Calculated properties

Q: What does r2SCAN+U ΔSCF give for potassium hexafluorosilicate (K$_{2}$SiF$_{6}$) (P$\bar{3}$m1)?
A: The depth of Eu²⁺'s 5d level below the conduction band is 1.64 eV.

Q: What does r2SCAN+U, at the excited state's structure give for K4Ca(CN2)3 (Im-3m)?
A: The depth of Eu²⁺'s 5d level below the conduction band is 0.98 eV.